rVV10 gives W-site Sb (SbW) (site 1 of 3) in W$_3$NbSe$_7$Te (P3m1) (on 1 of 9 sublattice sites) a DOS within ~0.4 eV of E$_F$ of 0.366 states/eV per atom.